Computed values

| crystal | system | method | remark | mean Born effective charge of Ti along a [e] | mean Born effective charge of Ti along b [e] | mean Born effective charge of Ti along c [e] | mean Born effective charge of Sb along a [e] | mean Born effective charge of Sb along b [e] | mean Born effective charge of Sb along c [e] |
|---|---|---|---|---|---|---|---|---|---|
| rutile TiO2 with 1 In for Ti and 1 Sb for Ti in 16 formula units | lowest arrangement found, stress-free, space group P1, the ideal rutile cell's axes a ≤ b | PBEsol on r2SCAN+rVV10 geometries | not checked against measurements; the rutile cell can't hold a distortion that may lower it | 6.01 | 6.00 | 7.39 | 5.95 | 5.95 | 5.37 |